Simulation summary

## C9H12BrNO3S (P-1)
HSE06 results
calculated Eg^dir: 5.97 eV
calculated band gap with SOC: 5.85 eV